Computed values

Calculations on Mg2SnO4 (Pbam) with PET-OMat-S (machine-learned potential) yield a volume of 11.5 Å³/atom.